Computed values

formula & symmetry & case & theory & remark & activation energy of diffusion at a fixed vacancy concentration [eV] \\
\hline
hexagonal MoP & P$\bar{6}$m2, hexagonal & zinc diffusing by the vacancy mechanism, replacing molybdenum, with a molybdenum-site vacancy as its partner & optB86b-vdW on r2SCAN geometries & the same calculation in r2SCAN missed its lab check; a structure wasn't relaxed in its final electronic state; a saddle isn't fully relaxed & 3.58 \\
Pd2Si & P-62m & K migration by the vacancy mechanism, on Pd's site, paired with a vacancy of Pd & optB86b-vdW on r2SCAN geometries & the same calculation in r2SCAN missed its lab check & 0.75 \\